Calculated properties

| Compound | Method | Work of adhesion at the interface with Cu(111) calculated with the r2SCAN functional [J m⁻²] |
|---|---|---|
| Heusler ScAu2Al | r2SCAN | 2.45 |